{"formula": "SnN2Te2", "sg": "C2/m", "xc": "r²SCAN+rVV10", "states at the Fermi level [per eV per atom]": 0.24}